Computed values

Within rev-vdW-DF2, the (100) face of BaCu2S2 in I4/mmm (7.7 Å thick layer) (remark: doubtful: it includes the strain energy of another functional's geometry) is found to have a surface energy of 0.8 J/m2.
Within rSCAN, the (100) surface of SrGa4 in I4/mmm (8.8 Å film) (remark: doubtful) is found to have a N(E) within ~0.2 eV of EF of 0.363 states/eV per atom.